- bare Mo(110) slab, C atom (in C2H5; bonded to 2 H and C, and to 3 Mo of the surface; one of 2 alike) of the adsorbed product of the step ZnEt* → Zn* + Et* (earlier: ZnEt2 dissociates at its bond to Et), coverage 0.89 per nm²: PBEsol ΔSCF on r2SCAN+rVV10 geometries (remark: its lab check passed, but had no case like this; the product may have lower forms) C 1s BE (vs. E_F, one-point calibration to experiment) 284.74 eV
- Si–H oxidation in Si(SiH3)3–H (Si cluster model) by HOCl(aq), 3 further explicit waters, etchant at 1 mol/L, one-step oxidation: r2SCAN-D4/SMD//B3LYP-D4 (remark: this method missed its lab check; B3LYP-D4 and ωB97M-V disagree, so the saddle may be misplaced) Gibbs energy of activation at 25 °C taken as the largest increase from the reactants or any preceding minimum 79.5 kJ mol⁻¹, log10 of the Eyring rate constant per bond (s⁻¹) at 25 °C and 1 M etchant -1.1
- C2H6 adsorbed at the a-Si3N4 surface with 4.3 nm⁻² NH2 and 4.3 nm⁻² NH, coverage 0.86 per nm², intact: r2SCAN+rVV10 (remark: not checked against measurements; one small patch, and a learned potential made the glass; the surface is metastable, as it has a lower form) binding energy to the surface (negative if bound) -0.31 eV
- HfRuSi (Ima2), r2SCAN structure, axes c < a < b: DFT-r2SCAN ballistic conductance per unit area across the (111) plane 0.279 ×10¹⁵ S/m²
- perovskite-phase CaZrO3, stress-free, space group Pnma, pseudocubic axes a ≤ b ≤ c, single domain at 0 K and fixed strain: DFT-PBEsol (remark: not checked against measurements) ε_r along a between E = −1 and +1 MV/cm 56.1, induced polarization P_ind (1 MV/cm, E ∥ a) 4.88 μC cm⁻², energy storage density at 1 MV/cm along the a axis 2.41 J/cm³
- the aqueous equilibrium [Cu(H2O)6]²⁺ + C3H6NO2⁻ ⇌ [Cu(C3H6NO2)(H2O)4]⁺ + 2 H2O, ligand, in any protonation state: β-alaninate: ωB97M-V/SMD//B3LYP-D4 with no outer waters (remark: this method missed its lab check; the method's mean absolute error on like measurements is 8.1 log units) log10 of the association constant at 25 °C 18.7, standard Gibbs energy of reaction (Δ_rG°) at 25 °C -106.6 kJ mol⁻¹
- OH-terminated α-cristobalite SiO2(101) with 4.9 single Si-OH groups per nm², band of the O-H stretch of OH bonded to Hf (the 2nd highest in wavenumber of 3 such; one mode per cell) at the reacting site before the step Hf-O-H* + HfCl4 → Hf-O-HfCl3* + HCl (earlier: HfCl4 binds at O-H and loses Cl as HCl, then H2O replaces the grafted group's Cl with OH, releasing HCl (three times)), 1.6 nm² cell: DFT-PBEsol (remark: not checked against measurements; rough, from few k-points) absolute IR intensity A per cell (E ∥ surface, both directions summed) 140 km/mol
- S + Sb system (two neutral atoms in free space), lowest electronic state found, relative to the separate atoms: scalar-relativistic LDA (remark: not checked against measurements) V(r = 1.2 Å) 57.94 eV, V(r = 1.3 Å) 37.52 eV, V(r = 1.4 Å) 23.14 eV, V(r = 1.5 Å) 13.10 eV, V(r = 1.6 Å) 6.237 eV, V(r = 1.8 Å) -1.298 eV
- an O vacancy near the interface of amorphous HfO2 on amorphous InGa3Zn2O8, 1.7 Å into the amorphous InGa3Zn2O8 from interface 2, at a site bonded to 2 Ga + 1 In + 1 Zn: DFT-r2SCAN (remark: one site in one model; one charge is only metastable; the glass itself may hold the carrier; a nearby site is lower; a lower state of another sort isn't counted; not converged with the cell's size; a lower structure may be missing; the same calculation in HSE06 missed its lab check) thermodynamic transition level ε(+2/+1) relative to the valence band maximum of amorphous InGa3Zn2O8 2.58 eV
- Ni_6/TiN(111)-Ti (clean surface, Ti-terminated), lowest flat-lying form: DFT-PBEsol (remark: the slab's magnetism may be an artefact) minimum Ni-Ni interatomic distance in the cluster 2.49 angstrom, closest contact with a surface Ti atom 2.33 angstrom, total Bader charge of the cluster -3.72 e, Hirshfeld-partitioned net spin moment on the supported cluster 0.0 μ_B, adhesion energy relative to the free cluster frozen in its supported geometry (positive = bound) 18.63 eV
- Ba3Hf2O7 in the Ruddlesden-Popper structure, (001) film at 0% biaxial strain, space group I4/mmm, the ideal Ruddlesden-Popper cell's axes a ≤ b: DFT-PBEsol (remark: the same calculation in PBEsol on the r2SCAN+rVV10 structure missed its lab check) optical relative permittivity parallel to a 4.52, ion-clamped dielectric constant along b 4.52, electronic (ion-clamped) permittivity along c 4.58
- bcc-W ATGB Σ3 (77-2)/(1 1 10) (tilt axis [1-10]): DFT-r2SCAN (remark: this method missed its lab check) γ_GB 1.971 J m-2, interfacial excess volume per unit area 0.22 angstrom
- non-crystalline In-Ga oxide of metal composition In:Ga = 1:5, O atom (bonded to 1 In and 2 Ga; 3.74 Å from the defect) at interstitial H (charge +1; as a hydroxyl; nearest metals Ga at 2.5 Å, Ga at 2.5 Å, Ga at 2.7 Å, Ga at 2.8 Å and Ga at 3.1 Å): HSE06 on r2SCAN geometries (remark: such values missed their lab check; a learned potential made the glass) nuclear quadrupole coupling constant C_Q of ¹⁷O -4.89 MHz
- aqueous cleavage of the Si-O bond of Si(OH)2(O⁻)-OSiH3 (a cluster model of SiO2 in an alkali) by water, 3 further explicit waters, in pure water, associative path: LC-ωPBE-D3(BJ)/SMD//B3LYP-D4 (remark: this method missed its lab check) free energy of the pre-reaction complex with respect to the isolated reactants at 25 °C -19.0 kJ mol⁻¹, Gibbs free energy of the first transition state (Si-O bond formation) relative to the separated reactants at 25 °C 38.1 kJ mol⁻¹, free energy of the adduct intermediate relative to the isolated reactants at 25 °C 6.8 kJ mol⁻¹, relative free energy of TS2 at 25 °C (Si-O cleavage, separated reactants taken as zero) 29.2 kJ mol⁻¹, ΔG of the product complex vs. separated reactants (25 °C) -13.9 kJ mol⁻¹
- O-vacancy defect near the Al2O3–4H-SiC(0001) interface, 1.8 Å into the amorphous Al2O3 from interface 2, the C face, (000-1), of 4H-SiC against Al2O3, at a site bonded to 3 Al: DFT-HSE06 (remark: one site in one model; the glass itself may hold the carrier; this method missed its lab check) ε(0/-1) − E_VBM, 4H-SiC 2.42 eV, E_C − ε(0/-1) of 4H-SiC 0.71 eV, thermodynamic transition level ε(0/-1) relative to the valence band maximum of amorphous Al2O3 4.70 eV, depth of the (0/-1) defect level below the conduction band edge of amorphous Al2O3 0.74 eV
- the reaction SiBrN(CH3)2* → SiN(CH3)2* + Br* on Si-terminated tetragonal MoSi2(112): RPBE//rev-vdW-DF2 energy barrier for the surface reaction from the adsorbed initial state 0.25 eV
- otherwise hydrogen-covered silicon (110) face, band of the Si-H stretch of SiH bonded to Ge and two Si (one mode per cell) at the reacting site after the step SiH2Cl2(g) → SiH2Cl* + Cl* (at two bonded surface atoms (bare Ge and bare Ge)), 1.3 nm² cell: DFT-PBEsol (remark: the product may have lower forms) harmonic frequency 2105 cm⁻¹
- rutile SnO2 (P42/mnm), F on O's site, charge +1, atom: O with 3 Sn at 2.04 to 2.11 Å and 1 F at 2.60 Å, 2.6 Å from the defect: HSE06 ΔSCF on r2SCAN geometries (remark: such values missed their lab check) ΔE_B(O 1s) relative to the perfect crystal 0.73 eV
- CH3NH2* dissociation into CH2NH2* and H* on the Si-terminated C49-TiSi2(021) surface (a < c < b): harmonic transition-state theory on optB88-vdW//rev-vdW-DF2 (remark: the same calculation in rev-vdW-DF2 missed its lab check on barriers) base-10 logarithm of the forward reaction rate constant in s⁻¹ at 200 °C 0.0, base-10 logarithm of the forward reaction rate constant in s⁻¹ at 300 °C 2.0, base-10 logarithm of the forward reaction rate constant in s⁻¹ at 400 °C 3.4, log10 of the reverse rate coefficient in s⁻¹ per surface site at 300 °C, for unit coverages of the reacting species -1.3, common logarithm of the reaction probability per molecule striking the surface from the gas at 300 °C -6.3
- reactant complex of the gas-phase abstraction Ir(MeCp)(chd) + H → Ir(cyclo[C(CH2)CHCHCHCH])(chd) + H2, doublet; chd: 1,3-cyclohexadiene: PBE0-D3(BJ)//ωB97X-D3(BJ) (remark: not checked against measurements) ΔH(298 K) relative to separated reactants 2.5 kJ mol⁻¹
- the aqueous equilibrium [Cu(SO4)(H2O)5] + SO4²⁻ ⇌ [Cu(SO4)2(H2O)4]²⁻ + H2O, ligand, in any protonation state: sulfate: r2SCAN-D4/SMD//B3LYP-D4 with 12 explicit outer waters (remark: the same calculation in ωB97M-V/SMD missed its lab check; the method's mean absolute error on like measurements is 1.9 log units) log10 of the association constant at 25 °C 2.1
- isolated slab with 6 metal-atom layers built from bulk P42/nmc HfO2 in the (101) orientation, indexed on a 3.6 × 3.6 × 5.2 Å cell, 1×2 cell, bare, doped with 1 Si for Hf per 89 Å² cell, dopants in the outermost cation layer: r2SCAN+rVV10 (remark: not checked against measurements; the doped film is only metastable; the k-mesh can miss a band edge) ionisation energy I for the face near the dopant sites 7.14 eV, IE (face away from the dopants) 6.52 eV, χ (dopant-side surface) 2.93 eV, χ (surface far from the dopants) 2.31 eV, calculated band gap (counting any surface states) 4.2 eV
- dissociation of NbO(OH) into Nb(OH) and O in the gas phase: r2SCAN-D4//ωB97X-D3(BJ) (remark: not checked against measurements) bond dissociation energy at 0 K 7.52 eV
- a-InGaZnO4 at a low density of 4.75 g/cm³, Ga atom (neighbours O at 1.83, 1.85 and 1.86 Å; H at 1.60 Å; nearest metal Zn at 3.12 Å; 1.6 Å from the defect) at an O vacancy holding one H (charge +1; as H on metal; the missing O was bonded to 2 In, 1 Ga and 1 Zn; nearest metals Zn at 2.1 Å, Ga at 2.2 Å, In at 2.6 Å, In at 2.7 Å and Ga at 3.3 Å): r2SCAN ΔSCF (remark: not checked against measurements; a learned potential made the glass; without the cell's charged background, about 0.2 eV higher per unit of positive charge) XPS chemical shift ΔE_b of the Ga 2p level relative to its mean in the defect-free film -0.10 eV
- interstitial hydrogen in amorphous indium gallium zinc oxide (In:Ga:Zn = 1:3:2), charge -1, with H bonded to Zn at 1.61 Å, In at 2.06 Å, and 2.35 Å from the nearest O: DFT-r2SCAN (remark: a learned potential made the glass; this method's wavenumbers just missed their lab check) highest hydrogen mode frequency, harmonic 1565 cm⁻¹, net atomic charge of H from Bader analysis -0.44 e
- rutile TiO2 with 1 Al for Ti and 1 Ta for Ti in 8 formula units, lowest arrangement found, (001) film at -2% biaxial strain, space group Cm, the ideal rutile cell's axes a ≤ b, single domain at 0 K and fixed strain: r2SCAN+rVV10 with PBEsol's Born charges and ε∞ (remark: this method missed its lab check; the cell is polar, so this may be a frozen ferroelectric's response; r2SCAN+rVV10 missed a lab check of how strain shifts anatase's soft mode; undoped rutile TiO2 comes out much too soft) through-thickness polarization induced by a 1 MV/cm field (polarity with the stronger response) 7.50 μC cm⁻², electrostatic energy density stored at 1 MV/cm in the dielectrically softer direction along the film normal 3.74 J/cm³
- ScAl7N8 (Cm), B-for-N substitution, an ordered alloy, on the 2a site with 4 Al neighbours at a mean 1.94 Å: r2SCAN with HSE06 band edges (remark: such peaks were too low in GaN) E_em (radiative h⁺ capture, initial charge -1) 2.08 eV
- non-crystalline Ga-Zn oxide of metal composition Ga:Zn = 5:1, O atom (bonded to 3 Ga and 1 Zn; to 2 Ga and 1 Zn without the defect; 2.98 Å from the defect) at interstitial H (charge -1; as a hydroxyl; nearest metals Ga at 2.3 Å, Zn at 2.4 Å, Ga at 2.5 Å, Ga at 2.6 Å and Ga at 2.7 Å): DFT-r2SCAN (remark: not checked against measurements; a learned potential made the glass; metals trap two of the electrons, and in HSE06 such forms are almost never as stable as charge +1; includes a lasting rearrangement of the glass; without the cell's charged background, about 0.2 eV higher per unit of positive charge; with the core hole its sign may differ) O 1s BE shift (initial state only) vs. mean O BE of the defect-free film 0.12 eV, O 1s BE shift (initial state only, same atom, defective minus pristine) -0.07 eV
- reaction H2* → 2 H* on Ru(0001) precovered with 2.9 tmm per nm², 1.02 nm² cell, tmm: trimethylenemethane: rev-vdW-DF2 (remark: not checked against measurements; an adsorbed state may be short-lived) reaction energy E_rxn, non-interacting separate adsorbates -0.58 eV
- a free-standing (100) film of 2 cation layers cut from polar orthorhombic (Pca21) ZrO2, polar axis c, in-plane lattice relaxed, with areas as cut, bare: PBEsol on r2SCAN+rVV10 geometries (remark: not checked against measurements; the film left that phase as it relaxed, and what it became depends on the search) slab energy in excess of the bulk crystal divided by the total area of both surfaces 0.731 J m-2, energy measured from that of the bulk P21/c monoclinic structure 639.3 meV per cation, absolute vacuum-level difference between the two surfaces 0.00 eV
- palladium silicide (P-62m), (10-11) surface, outer planes as cut: Pd/Si/PdSi/Si at depths of 0.0/0.2/0.7/1.2 Å: RPBE//rev-vdW-DF2 (remark: not checked against measurements) electron work function 4.5 eV [experiment: Pd2Si (P-62m): work function = 5.1 eV]
- gas-phase ligand-exchange TS for WF6 + Si2H6 → WHF5 + SiH3SiH2F, singlet path: ωB97X-D3(BJ) r(W–F) for the bond being broken 2.06 angstrom, Mayer bond order of the scissile tungsten–fluorine bond 0.54, r(Si–H) for the bond being broken 1.66 angstrom, Mayer bond order of the scissile silicon–hydrogen bond 0.44, incipient W–H bond distance 1.82 angstrom, Mayer bond order between the bond-forming W and H atoms 0.49